When bulk KCl (rock salt, Fm-3m) is measured, the band gap is 8.7 eV (mostly low-temperature values). The (110) surface of rock-salt KCl (Fm-3m) (11.0 Å film) was studied in HSE06@PBE, where its calculated lowest direct bandgap equals 5.593 eV.
A sheet of TaWTe3S was studied in LDA+SOC, where its D(E) averaged from about 0.4 eV below to about 0.4 eV above E$_F$ equals 0.556 states/eV per atom.
The point defect Zn$_{Ga}$ (next to 3 As and 1 P) in monoclinic Ga$_2$In$_6$PAs$_7$ (Pm, monoclinic) (1 in 4) was studied in LDA (remark: doubtful: it includes the strain energy of another functional's geometry), where its substitution energy E$_{sub}$ equals 0.69 eV.
Within LDA, Zr2TiSi3O12 (P2) is found to have a TiSiO$_4$–ZrSiO$_4$ mixing energy (P2 endmembers as reference) of -16.65 meV per atom.
trigonal Ga$_2$AsBi (P3m1, trigonal) was studied in PBE (remark: doubtful), where its shear modulus (VRH average) equals 20.35 GPa, its polycrystalline Young's modulus (Hill) equals 53.09 GPa, its C$_{11}$ equals 70.70 GPa, its C$_{12}$ equals 41.72 GPa, its C$_{13}$ equals 20.22 GPa and its C$_{33}$ equals 101.9 GPa.
wurtzite MgO was studied in r2SCAN, where its lattice parameter a equals 3.285 Å and its unit-cell edge length c equals 5.023 Å.
Within PET-OMat-S (machine-learned potential), trigonal Al$_2$Ta$_7$TiC$_6$ (P3m1, trigonal) is found to have a bulk elastic modulus of 221 GPa.
A sheet of TaMoSe3S was studied in MACE-MPA-0 (machine-learned potential), where its enthalpy of mixing from the two-dimensional end members TaMoSe$_4$ and TaMoS$_4$ of the same structure type equals -2.423 meV per atom.
Within PBEsol, orthorhombic Ga$_3$AsN$_2$(110) (Cmc2$_1$, orthorhombic) (10.3 Å film) is found to have an ionization potential (IP) of 5.42 eV.
The point defect Va$_{W}^{0}$ (site 3 of 4) in trigonal W$_4$Se$_7$Te (P3m1, trigonal) (36-atom cell, from the pure elements) was studied in MACE-MPA-0+D3(BJ) (machine-learned potential), where its energy of formation equals 3.17 eV.
Within optB88-vdW, the point defect Sb$_{Sn}$ in cubic SnO$_2$ (Pa$\bar{3}$, cubic) (1 in 8) (remark: doubtful: it includes the strain energy of another functional's geometry) is found to have a substitution energy E$_{sub}$ of 1.39 eV.
cubic CeTe(110) (Pm$\bar{3}$m, cubic) (5.3 Å film) was studied in MACE-MPA-0 (machine-learned potential), where its surface energy per unit area equals 0.53 J/m².
FeCo3 (Fm-3m) was studied in PBE, where its formation enthalpy equals 0.03 eV atom⁻¹.
Within r2SCAN, rhombohedral NbTiC$_2$(11$\bar{2}$0) (R$\bar{3}$m, rhombohedral) (4.6 Å film) is found to have a mean distance to the closest neighbouring atom of 2.146 Å, a separation of the film's two opposite outermost atomic planes of 3.120 Å and a minimum distance between any two atoms of 2.081 Å.
monoclinic CaAs$_3$ (C2/m, monoclinic) was studied in LDA (remark: doubtful: it includes the strain energy of another functional's geometry), where its formation enthalpy equals -0.57 eV atom⁻¹.
The point defect O$_{F}$ in cubic NaKGeF$_6$ (F$\bar{4}$3m, cubic) (16.7% O) was studied in PBE, where its cell spin magnetic moment equals 1 μ_B and its maximum local spin moment equals 0.730 μ_B.
trigonal Ga$_2$AlIn$_3$N$_6$ (P31m, trigonal) was studied in PBE+D3(BJ) (remark: doubtful: it includes the strain energy of another functional's geometry), where its InGaN$_2$–InAlN$_2$ mixing energy (P3m1 endmembers as reference) equals -2.228 meV per atom.
β-ThCl$_4$(110) (11.9 Å film) was studied in PBEsol, where its surface energy per unit area equals 0.28 J/m².
Within r2SCAN, orthorhombic GeSi$_3$(110) (Cmcm, orthorhombic) (12.7 Å film, hydrogen-capped) is found to have a nucleus-to-nucleus film thickness excluding hydrogen atoms of 10.22 Å and a minimum pair distance r$_{min}$ (H atoms omitted) of 2.344 Å.
Within PBE, the (010) facet of alumotantite (TaAlO$_4$) (16.9 Å film) is found to have an electron affinity (EA) of 3.75 eV.
In the lab, RuO2 (P42/mnm) shows a work function of 5.1 eV. rutile RuO$_2$(001) (7.7 Å film) was studied in PBE, where its E$_{vac}$ − E$_F$ equals 4.30 eV.
Within PBEsol, the (11-20) surface of ZnSnN2 (P-6m2) (5.4 Å film) is found to have a D(E) averaged from about 0.2 eV below to about 0.2 eV above E$_F$ of 0.313 states/eV per atom.
Within PBEsol, the (11-20) surface of Ni2SbTe2 (P63/mmc) (7.8 Å film) is found to have a D(E) averaged from about 0.4 eV below to about 0.4 eV above E$_F$ of 0.680 states/eV per atom.
rhombohedral BiInPCl (R3m, rhombohedral) was studied in SevenNet-l3i5+D3(BJ) (machine-learned potential), where its bulk elastic modulus equals 37 GPa.